Simulation summary

compound & symmetry & system & theory & calculated band gap [eV] & measured \\
\hline
Si2CN4 & Aea2, No. 41 & +1% uniaxial strain along [010] & r2SCAN meta-GGA & 4.9 & - \\
Zn4CoIr7 & C2, No. 5 & - & HSE06 hybrid DFT & 0.0 & - \\
LiCuS & Pnma, No. 62 & - & HSE06 hybrid DFT & 1.9 & LiCuS (phase not stated): optical gap 2.5 eV (assuming forbidden direct transition, sputtered film, optical transmission and reflection) \\
Co4NiCu5 & Cm, No. 8 & +1.2% biaxial strain in the (100) plane & DFT (PBEsol) & 0.0 & - \\
MoSeTe & Cm, No. 8 & -1.5% biaxial strain in the (100) plane, other dimensions held & rev-vdW-DF2 & 0.7 & - \\
WNi5Al4 & P4/mmm & - & HSE06 hybrid DFT & 0.0 & - \\
HfGeO4 & I41/a & +2.4% biaxial strain in the (110) plane, other dimensions held & HSE06 hybrid DFT & 5.8 & - \\
Mn5FePt2Ni8 & P-1 & -2% biaxial strain in the (001) plane & DFT (PBEsol) & 0.0 & - \\